Crystal, Space group, Method, Volume [A^3/atom]
CrSBr, #59, rev-vdW-DF2, 22.0